Simulation summary

Crystal  Space group  System  Method  Result
rock-salt InSe  -  ε_[001] = +2%, uniaxial  rev-vdW-DF2  average DOS within approximately ±0.2 eV of the Fermi level 0.480 states/eV per atom; mean Fermi speed 8.512 10⁵ m/s; strain energy 1.368 meV atom⁻¹; uniaxial stress σ (positive in tension) 0.542 GPa
AlLi2  Cmcm  -  OFR2  average DOS within approximately ±0.2 eV of the Fermi level 0.255 states/eV per atom